First-principles data

## Sc4PtCu2Ga intermetallic (space group R-3m), (10-10) surface, 4.0 Å film
r2SCAN+SOC results
work function: 3.32 eV

## NbWMo intermetallic, (110)-oriented film, about 8 Å thick ({10-10} on the underlying hexagonal axes)
HSE06 results
work function: 3.98 eV

## CuBi intermetallic, indium at the bismuth position (InBi) (11-fold site) in a sheet, 1 in 16
r2SCAN results
remark: doubtful
work function: 3.90 eV

## molybdenum iridium nickel germanide (Mo2IrNiGe2) (space group P-4m2), (001) surface, 18.9 Å film
PBEsol results
work function: 4.28 eV

## Ag2CuSbSe4 (space group I-42m), (100) surface, 14.3 Å film
rev-vdW-DF2 results
work function: 5.05 eV

## radium nitride (RaN2) (space group C2/c), (010) surface, 4.5 Å film
rMS-RPBEl results
work function: 1.17 eV

## V5GaAl2 intermetallic, (100)-oriented film, about 9 Å thick ({110} on the underlying tetragonal axes), with Mg for the outermost Al
r2SCAN results
work function: 4.24 eV

## NbPt, (100) film, about 9 Å thick, with Ti for the outermost Nb
SCAN+rVV10 results
work function: 4.57 eV

## nickel selenide (0001) (space group P6_3/m), 7.5 Å film
LDA results
work function: 4.93 eV

## IrCo2Al, (110) film, about 7 Å thick, with Ga for the outermost Al
HSE06 results
remark: doubtful
work function: 4.29 eV

## Co2Pd3Ni4 (space group C2/m), (001) surface, 11.0 Å film
LDA results
work function: 5.05 eV

## tin mercury sulfide (SnHgS2) (space group P-1), (110) surface, 9.2 Å film
r2SCAN results
work function: 4.84 eV

## HfMoN2 (space group Pnma), (010) surface, 4.5 Å film
r2SCAN+SOC results
work function: 3.90 eV

## TiV5 intermetallic (space group Cmmm), (100) surface, 6.5 Å film
PBEsol results
work function: 4.87 eV

## Nb2Cu, (101) film, about 8 Å thick, with Ag for the outermost Cu
r2SCAN results
work function: 4.21 eV

## Ti3MoCo2 intermetallic, (101)-oriented film, about 9 Å thick ({310} on the underlying cubic axes), with Ir for the outermost Co
r2SCAN results
remark: doubtful
work function: 4.05 eV